- Ac5Si4 (P6/mmm): r2SCAN meta-GGA G 33 GPa, modulus of elasticity 83 GPa
- BaSnS2 (R-3): HSE06 hybrid DFT magnetization M 0.0 μB per atom
- ScFeP (P-62m), (11-21) surface: RPBE N adsorption energy (RPBE) -1.26 eV
- Ba3Pb2(BO3)3Br (C2221): HSE06 hybrid DFT theoretical direct gap Eg^dir 4.24 eV
- Co8Al7 (P-3m1): r2SCAN meta-GGA (remark: the magnetic order is undecided) magnetization M 0.2 μB per atom
- In8Ge6O20(BO4)(PO4) (P1): r2SCAN meta-GGA density 5.58 g/cm³, energy relative to competing phases 45 meV atom⁻¹, atomization energy per atom 4.87 eV per atom
- Bi3GaO6 (Cmc2_1): DD-RSH-CAM with spin-orbit coupling theoretical energy band gap 3.6 eV
- YCoSi (Pnma): r2SCAN meta-GGA average volume per atom 17 Å3/atom
- Co2As2TeSe (P21): r2SCAN+rVV10 formation energy per atom -0.3 eV per atom
- Li4Sr3CaGa3AlN8 (P-1): r2SCAN+U, at the ground state's structure predicted Ce³⁺ 5d level position below the host CBM 0.71 eV
- In31MoSe40S8 (P1): r2SCAN+rVV10 formation energy per atom -0.6 eV per atom
- NaIrBi (I4/mmm): r2SCAN+rVV10 average volume per atom 22 Å3/atom